Within transition-state theory with Eckart tunneling on r2SCAN-D4//ωB97X-D3(BJ), the gas-phase ligand exchange SiHF3 + SiH4 → SiH2F2 + SiH3F (remark: not checked against measurements) is found to have a log10 rate constant (cm3 molecule-1 s-1, 100 °C, high-P limit) of -36.7, a log10 rate constant (cm3 molecule-1 s-1, 200 °C, high-P limit) of -31.6, a log10 rate constant (cm3 molecule-1 s-1, 300 °C, high-P limit) of -28.3 and a log10 rate constant (cm3 molecule-1 s-1, 400 °C, high-P limit) of -25.9.
Within transition-state theory with Eckart tunneling on r2SCAN-D4//ωB97X-D3(BJ), the gas-phase proton-transfer reaction TaBr4I + HI → TaBr3I2 + HBr (remark: the same calculation in ωB97M-V missed its lab check on rates) is found to have a log10 rate constant (cm3 molecule-1 s-1, 100 °C, high-P limit) of -16.3, a log10 rate constant (cm3 molecule-1 s-1, 200 °C, high-P limit) of -15.8, a log10 rate constant (cm3 molecule-1 s-1, 300 °C, high-P limit) of -15.5 and a log10 rate constant (cm3 molecule-1 s-1, 400 °C, high-P limit) of -15.2.
Within transition-state theory with Eckart tunneling on CCSD(T)//ωB97X-D3(BJ), the gas-phase proton-transfer reaction GeCl4 + HBr → GeBrCl3 + HCl (remark: the same calculation in ωB97M-V missed its lab check on rates; its basis overbinds saddles with such heavy atoms, so the barrier is probably too low) is found to have a log10 rate constant (cm3 molecule-1 s-1, 100 °C, high-P limit) of -33.4, a log10 rate constant (cm3 molecule-1 s-1, 200 °C, high-P limit) of -29.1, a log10 rate constant (cm3 molecule-1 s-1, 300 °C, high-P limit) of -26.2 and a log10 rate constant (cm3 molecule-1 s-1, 400 °C, high-P limit) of -24.1.
the gas-phase ligand exchange Hf(N(CH3)2)3Cp + Si2H6 → HfH(N(CH3)2)2Cp + CH3N(CH3)SiH2SiH3 was studied in transition-state theory with Eckart tunneling on r2SCAN-D4//ωB97X-D3(BJ) (remark: not checked against measurements), where its log10 rate constant (cm3 molecule-1 s-1, 100 °C, high-P limit) equals -21.4, its log10 rate constant (cm3 molecule-1 s-1, 200 °C, high-P limit) equals -20.2, its log10 rate constant (cm3 molecule-1 s-1, 300 °C, high-P limit) equals -19.5 and its log10 rate constant (cm3 molecule-1 s-1, 400 °C, high-P limit) equals -18.9.